Computed values

The (1 0 0) surface plane of Ag₄Lu (space group I4/m) (9.9 Å thick layer) was studied in BEEF-vdW (remark: doubtful: it includes the strain energy of another functional's geometry), where its surface formation energy equals 1.17 J m⁻².
The (1 1 0) surface plane of ZnBa₂ (space group I4/mmm) (14.3 Å thick layer) was studied in DFT (LDA) (remark: doubtful: it includes the strain energy of another functional's geometry), where its surface formation energy equals 0.67 J m⁻².
The (1 0 0) surface plane of Mg₂BaO₃ (space group Immm) (8.9 Å thick layer) was studied in r2SCAN+D3(BJ) (remark: doubtful: it includes the strain energy of another functional's geometry), where its surface formation energy equals 1.61 J m⁻².
Within PET-OMat-S (machine-learned potential), the (0 0 1) surface plane of GaKSe₂ (space group C2/c) (10.7 Å thick layer) is found to have a surface formation energy of 0.26 J m⁻².
The (10-10) surface of Sc3Rh4Zn (space group R-3m) (3.8 Å film) was studied in DFT-HSE06 (remark: doubtful: it includes the strain energy of another functional's geometry), where its surface formation energy equals 1.96 J m⁻².
The (0 1 0) surface plane of Co₅Cr (space group Amm2) (6.1 Å thick layer) was studied in MEAM (force field), where its surface formation energy equals 2.01 J m⁻².
Within DFT-r2SCAN, the (0 1 0) surface plane of IrRuO₄ (space group Cmmm) (6.3 Å thick layer) is found to have a surface formation energy of 1.52 J m⁻².
The (112̄0) surface plane of Ni₄Co₂Fe (space group R3m) (3.7 Å thick layer) was studied in DFT-r2SCAN, where its surface formation energy equals 2.45 J m⁻².
The (11-20) surface of Si4CGe3 (space group P3m1) (5.5 Å film) was studied in DFT-PBEsol, where its surface formation energy equals 0.68 J m⁻².
The (110) surface of YCuP (space group I41md) (4.1 Å film) was studied in DFT-r2SCAN, where its surface formation energy equals 1.42 J m⁻².
Within MS1, the (1 0 0) surface plane of Ba₄SbBiO (space group I4mm) (13.0 Å thick layer) (remark: doubtful: it includes the strain energy of another functional's geometry) is found to have a surface formation energy of 0.57 J m⁻².
Within DFT-HSE06, the (001) surface of MgRh4Ge6 (space group I-42m) (13.6 Å film) (remark: doubtful: it includes the strain energy of another functional's geometry) is found to have a surface formation energy of 1.45 J m⁻².
Within mBEEF, the (1 0 0) surface plane of K₃OBr (space group P4/mbm) (18.2 Å thick layer) (remark: doubtful: it includes the strain energy of another functional's geometry) is found to have a surface formation energy of 0.29 J m⁻².
The (0 1 0) surface plane of ZnHg₂S₃ (space group Cmc2₁) (3.5 Å thick layer) was studied in HSEsol (remark: doubtful: it includes the strain energy of another functional's geometry), where its surface formation energy equals 0.23 J m⁻².
The (1 0 0) surface plane of TiHfB₄ (space group I4̄m2) (6.4 Å thick layer) was studied in HSE03 (remark: doubtful: it includes the strain energy of another functional's geometry), where its surface formation energy equals 3.94 J m⁻².
Within DFT-PBEsol, the (0 0 1) surface plane of Ca₂Sr₅ (space group C2/c) (5.3 Å thick layer) is found to have a surface formation energy of 0.49 J m⁻².
Within DFT-PBEsol, the (100) surface of perovskite YGaO3 (space group Pnma) (5.5 Å film) is found to have a surface formation energy of 1.31 J m⁻².
Within rMS-RPBEl, the (100) surface of WPd2 (space group Immm) (5.5 Å film) (remark: doubtful: it includes the strain energy of another functional's geometry) is found to have a surface formation energy of 2.23 J m⁻².
Within EAM (force field), the (010) surface of TiCoAl4 (space group Amm2) (9.8 Å film) is found to have a surface formation energy of 1.15 J m⁻².
Within EAM (force field), the (1 1 0) surface plane of Cu₂Au₃ (space group I4/mmm) (6.0 Å thick layer) is found to have a surface formation energy of 1.35 J m⁻². Measurements on Cu0.4Au0.6 (alloy) find a mean surface energy of 0.91 J/m² (1123 K).
Within HISS+SOC, the (112̄0) surface plane of AlLaSi₂ (space group P3̄m1) (8.3 Å thick layer) (remark: doubtful: it includes the strain energy of another functional's geometry) is found to have a surface formation energy of 0.99 J m⁻².
The (0 0 1) surface plane of RhTa (space group P2/m) (18.1 Å thick layer) was studied in PET-MAD-S 1.6 (machine-learned potential), where its surface formation energy equals 2.30 J m⁻².
The (1 1 0) surface plane of Co₂MnTa (space group Fm3̄m) (8.3 Å thick layer) was studied in MACE-MPA-0 (machine-learned potential), where its surface formation energy equals 2.02 J m⁻².
Within DFT-HSE06, the (1 1 0) surface plane of Pd₂TiHf₃ (space group P4mm) (9.1 Å thick layer) (remark: doubtful: it includes the strain energy of another functional's geometry) is found to have a surface formation energy of 1.93 J m⁻².
Within DFT (LDA), the (0 1 0) surface plane of CoV₅ (space group Cmmm) (6.1 Å thick layer) (remark: doubtful: it includes the strain energy of another functional's geometry) is found to have a surface formation energy of 3.49 J m⁻².
The (101̄0) surface plane of Pd₆Ca₂As₃ (space group P6̄2m) (6.3 Å thick layer) was studied in DFT-HSE06 (remark: doubtful: it includes the strain energy of another functional's geometry), where its surface formation energy equals 0.98 J m⁻².
The (1 0 0) surface plane of theta-Al₂O₃ (11.5 Å thick layer) was studied in rigid-ion Morse (force field), where its surface formation energy equals 1.72 J m⁻². Measurements on Al2O3 (phase not stated) find a mean surface energy of 0.905 J/m² (polycrystal).
Within DFT-PBEsol, the (1 1 0) surface plane of In₂Ag₃Au₈ (space group Cmmm) (21.0 Å thick layer) is found to have a surface formation energy of 0.90 J m⁻².
The (112̄0) surface plane of RhMg₂Sr (space group R3m) (9.2 Å thick layer) was studied in DFT-HSE06 (remark: doubtful: it includes the strain energy of another functional's geometry), where its surface formation energy equals 0.73 J m⁻².
Within EAM (force field), the (1 0 1) surface plane of Cu₈Co (space group I4/mmm) (9.7 Å thick layer) is found to have a surface formation energy of 1.78 J m⁻².
Within r2SCAN+D3(BJ)-ATM, the (101̄0) surface plane of GaCu₂Y₃Mg₃ (space group P6̄2m) (19.3 Å thick layer) is found to have a surface formation energy of 1.43 J m⁻².
Within DFT-PBEsol, the (1 0 0) surface plane of VZn₂O₄ (space group C2/m) (5.1 Å thick layer) is found to have a surface formation energy of 0.61 J m⁻².